Computed values

Ga3InAs2Sb2 [Pmm2]
functional: mBEEF
energy of formation: -0.25 eV/atom

CuGaSiSe4 [I-4]
functional: PET-OMAD-S (machine-learned potential)
energy of formation: -0.44 eV/atom

ZrTi₄HfN₆ [P3m1]
functional: r²SCAN
energy of formation: -1.90 eV/atom

Zr₂CAs [P6₃/mmc]
functional: GGA-PBEsol
energy of formation: -1.07 eV/atom

MgHg₂ZnSeTe₃ [Cm]
functional: r²SCAN
energy of formation: -0.53 eV/atom

elpasolite Cs₂NaInCl₆
functional: GGA-PBEsol
energy of formation: -1.74 eV/atom

MnZn₆CoN₂ [I4/mmm]
functional: TM
remark: doubtful
energy of formation: 0.23 eV/atom

AlSiS₃ [P3̄1m]
functional: rev-vdW-DF2
energy of formation: -0.95 eV/atom

rhombohedral LaNiO₃
functional: HSE
energy of formation: -2.36 eV/atom

Al₅N₂As₃ [Imm2]
functional: LAK
remark: doubtful: it includes the strain energy of another functional's geometry
energy of formation: -0.67 eV/atom

Cs2K2OIBr [I4mm]
functional: r²SCAN
energy of formation: -1.67 eV/atom

PdC₂ [Pa3̄]
functional: LDA
energy of formation: 1.17 eV/atom